First-principles data

Task: estimate the DFT (r2SCAN) result for an extra La atom in hydrogenated amorphous silicon carbide (SiC:H) with 42% H (charge 0, mean over cells' lowest sites) (remark: this method missed its lab check; the glass is a bond-switching model; charge or spin leaves the guest in some cells).
Answer: separation of the lanthanum atom from its closest neighbor 2.23 angstrom